Computed values

r2SCAN meta-GGA run on K2PtTe2 (Immm) finished: density = 5.37 g/cm³, energy above competing phases = -45 meV/atom, cohesive energy = 3.35 eV/atom
r2SCAN meta-GGA run on ZnSn3O7 (P-1) finished: density = 6.76 g/cm³, energy above competing phases = 49 meV/atom, cohesive energy = 4.61 eV/atom